DFT results

With scalar-relativistic LDA, we obtain for an isolated P⁰–Xe⁰ atom pair (unrestricted formalism, lowest electronic state obtained) (remark: unlike r2SCAN's) a net number of unpaired electrons at 0.35 Å of 1.
With scalar-relativistic r2SCAN, we obtain for an isolated Lu⁰–W⁰ atom pair (unrestricted formalism, lowest electronic state obtained) a net number of unpaired electrons at 1.5 Å of 1, a net number of unpaired electrons at 1.6 Å of 1, a net number of unpaired electrons at 1.8 Å of 3 and a net number of unpaired electrons at 2 Å of 3.
Calculations on an isolated Ge⁰–Br⁰ atom pair (unrestricted formalism, lowest electronic state obtained) with scalar-relativistic r2SCAN yield a net number of unpaired electrons at 1.2 Å of 1, a net number of unpaired electrons at 1.3 Å of 1, a net number of unpaired electrons at 1.4 Å of 1, a net number of unpaired electrons at 1.5 Å of 1, a net number of unpaired electrons at 1.6 Å of 1 and a net number of unpaired electrons at 1.8 Å of 1.
With scalar-relativistic Hartree-Fock, we obtain for an isolated Ar⁰–Hf⁰ atom pair (unrestricted formalism, lowest electronic state obtained) (remark: unlike r2SCAN's) a net number of unpaired electrons at 1 Å of 6, a net number of unpaired electrons at 1.1 Å of 6, a net number of unpaired electrons at 1.2 Å of 2, a net number of unpaired electrons at 1.3 Å of 2, a net number of unpaired electrons at 1.4 Å of 2 and a net number of unpaired electrons at 1.5 Å of 2.
With scalar-relativistic r2SCAN, we obtain for an isolated pair of neutral Ni and Cd atoms (lowest electronic state found, spin-unrestricted) a net number of unpaired electrons at 1.5 Å of 0.00, a net number of unpaired electrons at 1.6 Å of 0.00, a net number of unpaired electrons at 2 Å of 2, a net number of unpaired electrons at 2.2 Å of 2 and a net number of unpaired electrons at 2.4 Å of 2.
Calculations on an isolated pair of neutral Rh and In atoms (lowest electronic state found, spin-unrestricted) with scalar-relativistic ωB97M-V (remark: unlike r2SCAN's) yield a net number of unpaired electrons at 0.4 Å of 2.
Calculations on an isolated Cl⁰–Pd⁰ atom pair (unrestricted formalism, lowest electronic state obtained) with scalar-relativistic r2SCAN yield a net number of unpaired electrons at 2 Å of 1.
With scalar-relativistic ωB97M-V, we obtain for an isolated Mg⁰–Nb⁰ atom pair (unrestricted formalism, lowest electronic state obtained) (remark: unlike r2SCAN's) a net number of unpaired electrons at 1.4 Å of 1 and a net number of unpaired electrons at 1.6 Å of 1.
Calculations on an isolated H⁰–Fe⁰ atom pair (unrestricted formalism, lowest electronic state obtained) with scalar-relativistic r2SCAN yield a net number of unpaired electrons at 0.6 Å of 3, a net number of unpaired electrons at 0.7 Å of 3, a net number of unpaired electrons at 0.8 Å of 3, a net number of unpaired electrons at 0.9 Å of 3, a net number of unpaired electrons at 1 Å of 3 and a net number of unpaired electrons at 1.1 Å of 3.
With scalar-relativistic ωB97M-V, we obtain for an isolated pair of neutral He and Mn atoms (lowest electronic state found, spin-unrestricted) (remark: unlike r2SCAN's) a net number of unpaired electrons at 1.2 Å of 3.
With scalar-relativistic r2SCAN, we obtain for the Pd–Pd pair (neutral atoms, isolated) (unrestricted formalism, lowest electronic state obtained) a net number of unpaired electrons at 1 Å of 2, a net number of unpaired electrons at 1.1 Å of 4, a net number of unpaired electrons at 1.2 Å of 4, a net number of unpaired electrons at 1.3 Å of 2, a net number of unpaired electrons at 1.4 Å of 2 and a net number of unpaired electrons at 1.5 Å of 0.00.
Calculations on an isolated Cr⁰–Lu⁰ atom pair (unrestricted formalism, lowest electronic state obtained) with scalar-relativistic r2SCAN yield a net number of unpaired electrons at 0.3 Å of 1, a net number of unpaired electrons at 0.35 Å of 1, a net number of unpaired electrons at 0.4 Å of 1, a net number of unpaired electrons at 0.45 Å of 1, a net number of unpaired electrons at 0.5 Å of 1 and a net number of unpaired electrons at 0.6 Å of 1.
Calculations on an isolated Ca⁰–Kr⁰ atom pair (unrestricted formalism, lowest electronic state obtained) with scalar-relativistic r2SCAN yield a net number of unpaired electrons at 2 Å of 0.00, a net number of unpaired electrons at 2.2 Å of 0.00, a net number of unpaired electrons at 2.4 Å of 0.00, a net number of unpaired electrons at 2.6 Å of 0.00, a net number of unpaired electrons at 2.8 Å of 0.00 and a net number of unpaired electrons at 3 Å of 0.00.
With scalar-relativistic CCSD(T), we obtain for an isolated Sb⁰–Ta⁰ atom pair (unrestricted formalism, lowest electronic state obtained) (remark: unlike r2SCAN's) a net number of unpaired electrons at 1.1 Å of 0.00, a net number of unpaired electrons at 2 Å of 0.00, a net number of unpaired electrons at 2.2 Å of 0.00 and a net number of unpaired electrons at 2.4 Å of 0.00.
Calculations on an isolated pair of neutral Mg and Ru atoms (lowest electronic state found, spin-unrestricted) with scalar-relativistic CCSD(T) (remark: unlike r2SCAN's) yield a net number of unpaired electrons at 0.25 Å of 0.00, a net number of unpaired electrons at 0.3 Å of 0.00 and a net number of unpaired electrons at 0.7 Å of 4.
With scalar-relativistic PBE0, we obtain for an isolated B⁰–Ta⁰ atom pair (unrestricted formalism, lowest electronic state obtained) (remark: unlike r2SCAN's) a net number of unpaired electrons at 1.4 Å of 0.00.
With scalar-relativistic r2SCAN, we obtain for an isolated O⁰–Pt⁰ atom pair (unrestricted formalism, lowest electronic state obtained) a net number of unpaired electrons at 0.2 Å of 0.00, a net number of unpaired electrons at 0.25 Å of 0.00, a net number of unpaired electrons at 0.3 Å of 0.00, a net number of unpaired electrons at 0.35 Å of 2, a net number of unpaired electrons at 0.4 Å of 2 and a net number of unpaired electrons at 0.45 Å of 2.
Calculations on an isolated Ca⁰–Ir⁰ atom pair (unrestricted formalism, lowest electronic state obtained) with scalar-relativistic r2SCAN yield a net number of unpaired electrons at 0.7 Å of 1, a net number of unpaired electrons at 0.8 Å of 1, a net number of unpaired electrons at 0.9 Å of 1, a net number of unpaired electrons at 1 Å of 1, a net number of unpaired electrons at 1.1 Å of 1 and a net number of unpaired electrons at 1.2 Å of 1.
With scalar-relativistic MP2, we obtain for an isolated Al⁰–Zr⁰ atom pair (unrestricted formalism, lowest electronic state obtained) (remark: unlike r2SCAN's) a net number of unpaired electrons at 1.1 Å of 1.
With scalar-relativistic r2SCAN, we obtain for an isolated Nb⁰–Te⁰ atom pair (unrestricted formalism, lowest electronic state obtained) a net number of unpaired electrons at 0.35 Å of 3, a net number of unpaired electrons at 0.4 Å of 1, a net number of unpaired electrons at 0.45 Å of 1, a net number of unpaired electrons at 0.5 Å of 7, a net number of unpaired electrons at 0.6 Å of 1 and a net number of unpaired electrons at 0.7 Å of 1.
Calculations on an isolated pair of neutral H and Sn atoms (lowest electronic state found, spin-unrestricted) with scalar-relativistic r2SCAN yield a net number of unpaired electrons at 0.25 Å of 3, a net number of unpaired electrons at 0.3 Å of 3, a net number of unpaired electrons at 0.35 Å of 3, a net number of unpaired electrons at 0.4 Å of 3, a net number of unpaired electrons at 0.45 Å of 3 and a net number of unpaired electrons at 0.5 Å of 3.
Calculations on an isolated pair of neutral V and Br atoms (lowest electronic state found, spin-unrestricted) with scalar-relativistic r2SCAN (remark: spin-contaminated, so the true ground state's may differ) yield a net number of unpaired electrons at 1.3 Å of 0.00, a net number of unpaired electrons at 1.4 Å of 0.00 and a net number of unpaired electrons at 1.5 Å of 0.00.
Calculations on an isolated Sn⁰–Cs⁰ atom pair (unrestricted formalism, lowest electronic state obtained) with scalar-relativistic r2SCAN yield a net number of unpaired electrons at 1.5 Å of 1, a net number of unpaired electrons at 1.6 Å of 1, a net number of unpaired electrons at 1.8 Å of 1, a net number of unpaired electrons at 2 Å of 1, a net number of unpaired electrons at 2.2 Å of 1 and a net number of unpaired electrons at 2.4 Å of 1.
Calculations on an isolated Sc⁰–Pb⁰ atom pair (unrestricted formalism, lowest electronic state obtained) with scalar-relativistic ωB97M-V (remark: unlike r2SCAN's) yield a net number of unpaired electrons at 0.45 Å of 1, a net number of unpaired electrons at 2.4 Å of 3 and a net number of unpaired electrons at 2.6 Å of 3.
Calculations on an isolated Cs⁰–Hg⁰ atom pair (unrestricted formalism, lowest electronic state obtained) with scalar-relativistic CCSD(T) (remark: unlike r2SCAN's) yield a net number of unpaired electrons at 0.7 Å of 1.
Calculations on an isolated Mo⁰–Ag⁰ atom pair (unrestricted formalism, lowest electronic state obtained) with scalar-relativistic Hartree-Fock (remark: unlike r2SCAN's) yield a net number of unpaired electrons at 0.35 Å of 5, a net number of unpaired electrons at 0.45 Å of 7, a net number of unpaired electrons at 0.6 Å of 5, a net number of unpaired electrons at 0.7 Å of 5 and a net number of unpaired electrons at 0.9 Å of 5.
Calculations on an isolated Zn⁰–Sr⁰ atom pair (unrestricted formalism, lowest electronic state obtained) with scalar-relativistic r2SCAN yield a net number of unpaired electrons at 3.25 Å of 0.00 and a net number of unpaired electrons at 3.5 Å of 0.00.
Calculations on an isolated pair of neutral Li and Tc atoms (lowest electronic state found, spin-unrestricted) with scalar-relativistic r2SCAN (remark: spin-contaminated, so the true ground state's may differ) yield a net number of unpaired electrons at 1.3 Å of 2.
Calculations on an isolated pair of neutral Sc and W atoms (lowest electronic state found, spin-unrestricted) with scalar-relativistic r2SCAN yield a net number of unpaired electrons at 0.3 Å of 1, a net number of unpaired electrons at 0.35 Å of 1, a net number of unpaired electrons at 0.4 Å of 1, a net number of unpaired electrons at 0.45 Å of 1, a net number of unpaired electrons at 0.5 Å of 1 and a net number of unpaired electrons at 0.6 Å of 1.
With scalar-relativistic r2SCAN, we obtain for an isolated Mg⁰–Ti⁰ atom pair (unrestricted formalism, lowest electronic state obtained) a net number of unpaired electrons at 0.15 Å of 2, a net number of unpaired electrons at 0.2 Å of 2, a net number of unpaired electrons at 0.25 Å of 2, a net number of unpaired electrons at 0.3 Å of 2, a net number of unpaired electrons at 0.35 Å of 2 and a net number of unpaired electrons at 0.4 Å of 0.00.
Calculations on an isolated Hg⁰–Bi⁰ atom pair (unrestricted formalism, lowest electronic state obtained) with scalar-relativistic r2SCAN yield a net number of unpaired electrons at 2.8 Å of 3 and a net number of unpaired electrons at 3 Å of 3.
Calculations on an isolated Na⁰–Pb⁰ atom pair (unrestricted formalism, lowest electronic state obtained) with scalar-relativistic MP2 (remark: unlike r2SCAN's) yield a net number of unpaired electrons at 1 Å of 3.